{"formula": "Si", "sg": "Fd-3m", "case": "recoiling Si atom, bonded to 4 Si, 144-atom cell at 0 K, kicked about 3° off [100], 52° from pointing at a bonded neighbour, on a line that passes 1.9 Å from the Si atom 1.4 Å ahead, one trajectory after a recoil of 15.7 eV", "xc": "r²SCAN molecular dynamics", "potential energy relative to the perfect crystal at 3.26 fs [eV]": 0.76, "potential energy relative to the perfect crystal at 5.51 fs [eV]": 1.95, "potential energy relative to the perfect crystal at 7.86 fs [eV]": 3.36, "potential energy relative to the perfect crystal at 11.67 fs [eV]": 5.13, "potential energy relative to the perfect crystal at 17.34 fs [eV]": 6.03, "potential energy relative to the perfect crystal at 24.99 fs [eV]": 6.37}
{"formula": "SiC", "sg": "F-43m, #216", "case": "primary C recoil, bonded to 4 Si, 184-atom cell at 0 K, kicked along [0.17 -1 0.01], 48° from pointing at a bonded neighbour, on a line that passes 0.7 Å from the C atom 4.3 Å ahead, one trajectory after a recoil of 20.6 eV", "xc": "HSE06 on r²SCAN geometries", "remark": "not checked against measurements", "trajectory maximum of E_pot − E_pot(perfect crystal) [eV]": 18.56}